compound	symmetry	system	functional	remark	result
Ba3As2P	P-62m	-	perturbation theory (r2SCAN)	-	electronic permittivity, as AMSET was given it 7.3
In3AsP2	Cc	-	a calculation of effective masses (r2SCAN on HSE06's structure, without spin-orbit coupling)	-	holes' distance to the next band at their edge 0.01 eV
Cu2Al2TeS3	C2	temperature: 600, carriers: holes, doping: 19	DFT (r2SCAN)	-	ratio of the best axis's peak power factor with holes at 600 K by AMSET to the worst axis's at that doping 1.3; peak figure of merit with holes at 600 K for an assumed lattice 0.44; holes' deformation potential 0.8 eV; electronic permittivity, as AMSET was given it 6.7; static permittivity, as AMSET was given it 8.8; polar phonon's effective energy 48 meV
InSb4Te7	P-3m1	-	optB86b-vdW	-	density 6.45 g/cm³; energy above competing phases 5 meV/atom; states at Fermi level 0.37 per eV per atom
Bi5Se5S2	C2/m	-	r2SCAN+rVV10, with independent particles	-	film's extinction coefficient k at 193 nm 1.64; film's refractive index n at 193 nm 0.95
Ac2AuO2	I4/mmm	(107) surface	DFT (r2SCAN)	-	surface energy 0.69 J/m2
RbMnIO6	P312	-	r2SCAN+U	the magnetic order is undecided	net moment 0.33 μB/atom
AgGa2AsSe2	I-4m2	-	a fit to the RPA's screening (on r2SCAN's bands)	-	inverse range of the screening 1.20 Å⁻¹